Q: What does ωB97X-D3(BJ) give for gaseous HfCp(OMe)3⁺ (doublet, cation of: (cyclopentadienyl)trimethoxohafnium)?
A: The narrowest O–Hf–O angle is 108 deg and the max. bond angle O-Hf-O is 111 deg.

Task: estimate the ωB97X-D3(BJ) result for gaseous HfCp(OMe)3⁻ (doublet, anion of: (cyclopentadienyl)trimethoxohafnium) (remark: the ion is at best metastable).
Answer: narrowest O–Hf–O angle 84 deg and max. bond angle O-Hf-O 143 deg